DFT results

| Compound | Space group | Theory | Result |
|---|---|---|---|
| Li3Cu3Nb2S8 | I213 | r2SCAN with independent particles and HSE06's gap, at long wavelengths | long-wave birefringence by independent particles 0.000 |
| InPd₅As | P4/mmm, no. 123 | GGA-PBEsol | phonon-limited resistivity at 300 K along the best direction 8.42 μΩ cm; ratio of the highest to the lowest resistivity by direction 1.69; phonon-limited resistivity at 77 K by Ziman's formula 2.09 μΩ cm; rise of the phonon-limited resistivity with temperature at 300 K 0.353 % per K; Drude lifetime of the electrons at 300 K 40.4 fs; plasma energy in PBEsol 3.24 eV |